* rhombohedral ordered AlP$_{0.4}$As$_{0.4}$Sb$_{0.2}$ (R3m): MACE-MPA-0+D3(BJ) (machine-learned potential) energy of formation -0.38 eV per atom